1. gas-phase reaction BCl3(thf) → BCl3 + THF, thf: tetrahydrofuran: a collision-limit estimate on ωB97M-V//PBE0-D3(BJ) (remark: not checked against measurements) log10 of the upper limit to the high-pressure-limit rate constant (s⁻¹) at 200 °C 10.3, log10 of the upper limit to the high-pressure-limit rate constant (s⁻¹) at 300 °C 11.7, log10 of the upper limit to the high-pressure-limit rate constant (s⁻¹) at 400 °C 12.7
2. gaseous Si(CF3)4: PBE0-D3(BJ) molecular dipole 0.00 D, highest occupied molecular orbital eigenvalue, ε_HOMO -10.52 eV, calculated E_LUMO − E_HOMO 9.66 eV, E_ZPVE 152.0 kJ/mol, S°(298 K) 549 J/(mol K), harmonic frequency of the mode with the highest IR intensity 1209 cm^-1
3. otherwise H-covered 4H-SiC(000-1) with bilayer steps, reaction Br* + H* → HBr(g) (recombinative desorption) at an atom of a step's edge and the lower terrace's nearest (Si-Br and C-H), 2.62 nm² cell: r2SCAN+rVV10 zero-point correction to the activation barrier -0.19 eV
4. gaseous HfCl3(NiPr2), name: trichloro(diisopropylamido)hafnium: ωB97M-V//ωB97X-D3(BJ) ΔE_relax (cation, neutral geometry → cation geometry) -0.50 eV
5. the reaction MoF6* + SiCl3* → MoF5* + SiCl3F* on Si-terminated Mo3Si(110): rev-vdW-DF2 (remark: the saddle is only one stage's, and another may be higher; DFT didn't follow the whole path) length of the breaking Mo-F bond in the transition state 1.94 Å, F-Si bond length in the transition state (forming bond) 2.41 Å, TS imaginary mode frequency with a frozen slab (absolute value) 98 cm^-1, q_ads(TS), net Bader charge -2.00 e, ZPE correction to Ea,fwd 0.03 eV
6. zinc blende ZnO doped with 25% Sr on the cation sites, zero external stress, random alloy modelled by one Zn36Sr12O48 SQS: r2SCAN+rVV10 average volume per cation 26.66 Å^3
7. [SeO3(OH)]⁻(aq), singlet tetrahedral complex: B3LYP-D4/C-PCM with no outer waters bond length r(O-H) at the H bearing the most positive charge 0.977 Å, ZPE correction 58.6 kJ/mol, ligancy of Se 4
8. O diffusion into the Al-terminated θ-CuAl2(001) surface, O coverage 1.4 × 10¹⁴ cm⁻², on-surface → subsurface (to 2.15 Å depth), lowest-energy site for each: rev-vdW-DF2 + harmonic transition-state theory (remark: not checked against measurements) rate constant at 200 °C expressed as log₁₀(k/s⁻¹) -5.3, rate constant at 300 °C expressed as log₁₀(k/s⁻¹) -2.1, rate constant at 400 °C expressed as log₁₀(k/s⁻¹) 0.1
9. m-Hf0.5Zr0.5O2 (011) slab in vacuum (P21/c, 4 cation layers), Hf planes alternating with Zr planes, no capping or adsorbates: r2SCAN+rVV10 (remark: not checked against measurements) vertical distance from cation layer 1 to cation layer 2, counted from the surface and averaged over the upper and lower faces 1.204 Å, vertical distance from cation layer 2 to cation layer 3, counted from the surface and averaged over the upper and lower faces 2.411 Å
10. gaseous W(CO)4(N2)⁻, doublet, anion of: tetracarbonyl(dinitrogen)tungsten: ωB97X-D3(BJ) largest C–W–N bond angle 172 deg
11. an adlayer of CH3O on Mo(321), 1.11 nm² cell: rev-vdW-DF2 (remark: a forced packing, past saturation) average formation energy per adsorbate at a coverage of 12.6 nm⁻², relative to gas-phase CH4, H2O and H2 0.27 eV
12. GaSb, substitutional carbon on the antimony site, defect charge -1, concentration 1e20 cm⁻³, carrier-phonon scattering not included: r2SCAN + T-matrix and Boltzmann transport (remark: this method missed its lab check on dopants that give free carriers; the defect's scattering is probably a little low) average phonon-defect scattering rate at 0.5 THz due to force-constant changes only 0.021 ns⁻¹, average phonon-defect scattering rate at 1 THz due to force-constant changes only 0.77 ns⁻¹, average phonon-defect scattering rate at 1.5 THz due to force-constant changes only 16 ns⁻¹, average phonon-defect scattering rate at 2 THz due to force-constant changes only 91 ns⁻¹, average phonon-defect scattering rate at 3 THz due to force-constant changes only 36 ns⁻¹